Computed values

When a neutral hydrogen vacancy (site 2 of 3) in titanium hydride (Ti$_4$H$_5$) in No. 111 (H-rich environment, 36 atoms per supercell) is calculated with MACE-MPA-0 (machine-learned potential), the defect formation energy is 1.05 eV.
When a neutral Li interstitial in SiO2 in Pna21 (24-atom cell, Si-rich) is calculated with PBE, the defect formation energy is 1.46 eV.
When a neutral antimony vacancy (8-fold site) in copper zirconium antimonide (CuZr$_2$Sb$_3$) in No. 115 (24-site supercell, all Δμ = 0 relative to the elemental phases) is calculated with SevenNet-l3i5 (machine-learned potential), the defect formation energy is 2.40 eV.
When neutral antisite hafnium on the zirconium sublattice in CHfNZr in No. 160 (28-site supercell, all Δμ = 0 relative to the elemental phases) is calculated with PBE, the defect formation energy is -0.11 eV.
When a neutral lanthanum vacancy (site 3 of 3) in lanthanum yttrium oxide (La$_3$YO$_6$) in No. 6 (30-site supercell, all Δμ = 0 relative to the elemental phases) is calculated with PBE, the defect formation energy is 12.06 eV.
When neutral antisite zirconium on the tantalum sublattice (site 3 of 3) in zirconium tantalum carbide (Zr$_2$Ta$_5$C$_7$) in No. 2 (28-site supercell, all Δμ = 0 relative to the elemental phases) is calculated with PBE (remark: doubtful: it includes the strain energy of another functional's geometry), the defect formation energy is -0.40 eV.
When a neutral interstitial oxygen atom in wurtzite aluminum nitride (Al-rich environment, 36 atoms per supercell) is calculated with PBEsol, the defect formation energy is 1.23 eV.
When neutral antisite vanadium on the molybdenum sublattice in vanadium molybdenum nitride (VMoN$_2$) in No. 164 (36-site supercell, all Δμ = 0 relative to the elemental phases) is calculated with PBE, the defect formation energy is -1.21 eV.
We ran r2SCAN on a neutral lanthanum self-interstitial in LaO$_7$ScSi$_2$ in No. 5 (33-site supercell, all Δμ = 0 relative to the elemental phases) and found that its defect formation energy is 3.76 eV.
When a neutral bismuth vacancy (next to 3 Sn and 1 Zn) in ZnSnBi$_2$ intermetallic in No. 160 (28-site supercell, all Δμ = 0 relative to the elemental phases) is calculated with PBE, the defect formation energy is 1.46 eV.
When a neutral Nb vacancy in Nb2MoN3 in Cmcm (36-atom cell, from the pure elements) is calculated with r2SCAN+SOC (remark: doubtful: it includes the strain energy of another functional's geometry), the defect formation energy is 0.61 eV.
When a neutral nitrogen vacancy (next to 4 Sc) in scandium gallium aluminum nitride (Sc$_2$GaAlN$_4$) in No. 156 (32-site supercell, all Δμ = 0 relative to the elemental phases) is calculated with PET-OMat-S (machine-learned potential), the defect formation energy is 3.83 eV.
When a neutral oxygen vacancy in Y$_2$O$_3$ (yttria) in No. 167 (O-rich environment, 30 atoms per supercell) is calculated with PBE, the defect formation energy is 6.64 eV.
We ran SevenNet-l3i5 (machine-learned potential) on neutral antisite germanium on the magnesium sublattice (site 1 of 2) in GeMg$_2$O$_6$Si in No. 146 (40-site supercell, all Δμ = 0 relative to the elemental phases) and found that its defect formation energy is 5.28 eV.
We ran PBE on a neutral O vacancy (site 5 of 8) in CdZn3O4 in Cm (32-atom cell, from the pure elements) and found that its defect formation energy is 3.68 eV.
When a neutral oxygen self-interstitial in CsLiSO$_4$ (lithium cesium sulfate) in No. 173 (28-site supercell, all Δμ = 0 relative to the elemental phases) is calculated with LDA (remark: doubtful: it includes the strain energy of another functional's geometry), the defect formation energy is 1.14 eV.
We ran PBE on a neutral phosphorus vacancy (site 1 of 2) in B$_3$P$_2$Sb in No. 156 (24-site supercell, all Δμ = 0 relative to the elemental phases) and found that its defect formation energy is 3.92 eV.
When neutral antisite silicon on the carbon sublattice (next to 3 Si and 1 W) in C$_2$SiW in No. 156 (32-site supercell, all Δμ = 0 relative to the elemental phases) is calculated with PBEsol, the defect formation energy is 1.90 eV.
We ran PBE on a neutral Al vacancy (site 2 of 3) in GaAl3B2N6 in Cm (36-atom cell, from the pure elements) and found that its defect formation energy is 7.48 eV.
When a neutral arsenic vacancy (site 2 of 2) in As$_3$Ga$_4$P in No. 121 (32-site supercell, all Δμ = 0 relative to the elemental phases) is calculated with PBE, the defect formation energy is 3.00 eV.
We ran PET-OMat-S (machine-learned potential) on a neutral In-on-Sc antisite in ScInN2 in R-3m (under +1.6% of biaxial strain in the (0001) plane ({111} on the underlying cubic axes), 28-atom cell, from the pure elements) and found that its defect formation energy is 4.54 eV.
We ran PET-MAD-S 1.6 (machine-learned potential) on a neutral Si-on-Ge antisite (site 2 of 2) in Si2CGe in P3m1 (32-atom cell, from the pure elements) and found that its defect formation energy is -0.28 eV.
When a neutral zirconium vacancy in fluorite zirconium dioxide (Zr-rich environment, 24 atoms per supercell) is calculated with PBE, the defect formation energy is 15.73 eV.
We ran SevenNet-l3i5 (machine-learned potential) on a neutral oxygen vacancy (next to 2 Sb and 1 Zn) in ZnSb$_2$O$_4$ (zinc antimonite) in No. 135 (28-site supercell, all Δμ = 0 relative to the elemental phases) and found that its defect formation energy is 3.56 eV.